Computed values

compound & symmetry & theory & remark & mixing enthalpy with respect to P$\bar{3}$m1 BaLaAu$_2$Sn$_2$ and P$\bar{3}$m1 SrLaAu$_2$Sn$_2$ [meV atom⁻¹] \\
\hline
ordered Ba$_{0.5}$Sr$_{0.5}$LaAu$_2$Sn$_2$ & C2/m & r²SCAN & doubtful: the cell and its end members may not have kept one structure & 2.828 \\